First-principles data

europium(II) molybdate (I4_1/a)
functional: r²SCAN
net magnetization: 1.17 μB per atom

rubidium tetrafluoroaluminate (P-62m), (11-21) surface
functional: r2SCAN+rVV10
specific surface energy: 0.57 J/m^2